Computed values

intermetallic TiMoSn (P6₃/mmc) / r²SCAN / net magnetic moment μ 0.57 μB/atom
Cs2BiNbO6 (C2/m) / r²SCAN / shear modulus μ 20 GPa / E 55 GPa
Ba3MnFe2O9 (R3m) / r²SCAN / net magnetic moment μ 0.33 μB/atom
Y2Pt2Pb (P4/mbm) / r²SCAN / net magnetic moment μ 0.00 μB/atom
SnSb₂Te₄ (R3m) / HSE06 / calculated VBM–CBM gap 0.00 eV
manganese oxide (MnO₂) (I4₁/amd) / r²SCAN+U / crystallographic density Dx 4.71 g/cm³; vs measured: MnO2 (phase not stated): density = 5.02 g/cm³
intermetallic Os₂MnAl (Fm3̄m) / r²SCAN / largest local moment 2.73 μB / μ0M 0.00 T / absolute value of the spin polarization at EF 0.0 % / energy advantage of parallel spin alignment over the best alternative arrangement -41.6 meV per magnetic atom
YHTe (P-6m2) / PBE / crystallographic density Dx 6.15 g/cm³ / E_hull (compound itself excluded from the hull) -89 meV atom⁻¹ / E_coh per atom 4.12 eV/atom
cesium iron phosphide (CsFe₂P₂) (I4/mmm) / r²SCAN / crystallographic density Dx 4.62 g/cm³ / E_hull (compound itself excluded from the hull) -49 meV atom⁻¹ / E_coh per atom 3.85 eV/atom / DOS(EF) 0.37 per eV per atom
intermetallic NbTc (Pm3̄m), (110) facet / r²SCAN / surface energy per unit area 2.93 J/m^2
KIF₄ (P4/mmm) / PBE0 / calculated min. direct gap 4.62 eV / crystallographic density Dx 3.04 g/cm³ / E_hull (compound itself excluded from the hull) 28 meV atom⁻¹
lithium scandium germanide (LiSc₂Ge₂) (P4/mbm) / r²SCAN / crystallographic density Dx 4.30 g/cm³ / E_hull (compound itself excluded from the hull) 70 meV atom⁻¹ / E_coh per atom 4.21 eV/atom / DOS(EF) 0.63 per eV per atom